DFT results

With DFT (r2SCAN), we obtain for Cu4Ge (space group P4/nbm) an incompressibility of 127 GPa. With PET-OMat-S (machine-learned potential), we obtain for Ga2In2CdZnSe4Te4 (space group C2, monoclinic) an incompressibility of 27 GPa.